DFT results

Calculations on copper(II) telluride (space group P4/nmm) with r2SCAN+rVV10 yield a daylight transmittance of a 10 nm film of 78 %, a hyperbolic bandwidth of 0.03 eV and an average interband contribution to Im(ε) in the 800–2500 nm range of 20.